Simulation summary

At the r2SCAN ΔSCF on r2SCAN+rVV10 geometries level, a Hf atom (in C6H17HfN3; bonded to 3 N and C, and to 2 O of the surface) of the adsorbed product of the step O-Hf(NMe2)3* + O → O-Hf(NMe2)2(NMeCH2)* + OH (earlier: Hf(NMe2)4 binds at O-H and loses NMe2 as HNMe2) on hydroxylated (-111) face of monoclinic-phase HfO2 bearing 2.3 terminal and 2.3 bridging OH groups per square nanometer (coverage 0.76 per nm²) (remark: its lab check passed, but had no case like this; the product may have lower forms; less sure for a transition metal in a compound) shows a Hf 4f7/2 chemical shift referenced to the substrate's own Hf 4f7/2 line of -0.74 eV, a Hf 4f7/2 BE shift from the substrate line (initial-state part only) of -0.70 eV and a final-state contribution to the Hf 4f7/2 core-level shift relative to the substrate peak of -0.04 eV.